Simulation summary

ZrGeO<sub>4</sub> in I4<sub>1</sub>/a, (001) facet, 10.5 Å thick film | BLYP (remark: doubtful: it includes the strain energy of another functional's geometry) | surface energy per unit area 0.53 J/m^2
epsilon-Cu3Sn in Pmmn, (100) surface, 4.3 Å film | DFT-r2SCAN (remark: doubtful: it includes the strain energy of another functional's geometry) | surface energy per unit area 0.97 J/m^2
MoMn in Cmmm, (100) facet, 10.9 Å thick film | DFT-PBEsol (remark: doubtful: it includes the strain energy of another functional's geometry) | surface energy per unit area 3.05 J/m^2
Hf<sub>3</sub>CoPd<sub>2</sub>Ge<sub>3</sub> in Amm2, (010) facet, 11.8 Å thick film | DFT-PBE | surface energy per unit area 1.93 J/m^2